DFT results

According to PBE0@PBE, Mg2Zn2S3Se (space group #156) has a calculated energy band gap of 3.78 eV.

Measurements on SnS (Pnma) find an electron affinity of 3.65 eV (single crystal, 300 K, XPS and IPES). At the LDA level, a 2D sheet of alpha-tin(II) sulfide (3-layer stack) shows an electron affinity of 3.83 eV.

According to PET-OMat-S (machine-learned potential), a sheet of Sn3Ge2S7Se3 has a mixing energy relative to isostructural Sn5S7Se3 and Ge5S7Se3 sheets of 19.69 meV atom⁻¹.

According to GGA-PBEsol, the (11-20) face of PbSiC2 (space group #160) (5.1 Å thick) has an E_vac − EF of 4.77 eV.

According to MACE-MPA-0 (machine-learned potential), HfNiSi2 (space group Pmn21) has a wavenumber of the lowest-lying optical phonon at the Brillouin zone centre (negative if imaginary) of 83.15 cm-1.

Experimentally, SnO2 (P42/mnm) has an ionisation energy of 8.6 eV. According to HSE, the (010) face of scrutinyite-type stannic oxide (11.7 Å thick) has a valence band maximum below the vacuum level of 8.49 eV.

When LiNbO3 (R3c) is measured, the electron affinity is 1.5 eV. At the HSE06@PBE level, the (11-20) face of ferroelectric LN (10.3 Å thick) shows an electron affinity of 3.08 eV.

According to optB86b-vdW, P replacing S (site 3 of 4) in MoVS4 (space group #164) (doped with 4.17% phosphorus) has a density of states within about 0.4 eV of the Fermi energy of 0.340 states/eV per atom, a spin polarization ratio near the Fermi energy of -6.77 %, a total spin magnetic moment of the cell of 4.074 μ_B and a largest local magnetic moment (spin contribution) of 0.628 μ_B.

At the GGA-PBE level, a (11-20) film of GeTe (about 13 Å thick, with Pb for the outermost Ge) shows an avg. NN distance rNN of 2.911 Å, a thickness between the outermost atoms of 11.09 Å and a nearest-neighbour separation between a substitutional atom and the host film of 3.025 Å.

According to GGA-PBEsol, a 2D sheet of Cd2PbBr6 (remark: doubtful: the cell and its end members may not have kept one structure) has a mixing energy relative to isostructural PbBr2 and CdBr2 sheets of 7.424 meV atom⁻¹.

At the r2SCAN+D3(BJ) level, NbWS2Se2 (space group #8) (remark: doubtful) shows a density of states within about 0.4 eV of the Fermi energy of 0.417 states/eV per atom.

At the GGA-PBEsol level, the (100) face of ZrGeSb (space group #129) (3.8 Å thick) shows a calculated energy band gap of 0.00 eV.

At the LDA level, the (001) surface of clinopyroxene MgGeO3 (space group C2/c) (10.2 Å film) (remark: doubtful: it includes the strain energy of another functional's geometry) shows an E_surf of 1.30 J/m^2.

At the LDA level, α-stannous oxide (biaxially strained by +0.5% in the (001) plane) shows a density of states within about 0.4 eV of the Fermi energy of 0.036 states/eV per atom.

According to rVV10, Ta3CN2 (space group R32) has an average volume per atom of 11.4 Å³ per atom.

At the PBE+D3(BJ) level, Cl replacing Se in beta-indium(II) selenide (substituted fraction x = 1/16) (remark: doubtful) shows a substitution energy of 0.22 eV.